Compound, Space group, Functional, G_H [GPa], Polycrystalline Young's modulus (Hill) [GPa], Elastic stiffness c11 [GPa], Elastic stiffness c12 [GPa], Elastic stiffness c13 [GPa], Elastic stiffness c33 [GPa]
Ti4Ni, I4/m, SevenNet-0 (machine-learned potential), 22.69, 64.15, 148.3, 114.7, 112.3, 137.8
Co7Ag, P-6m2, EAM (force field), 54.95, 148.9, 228.8, 143.6, 122.8, 309.7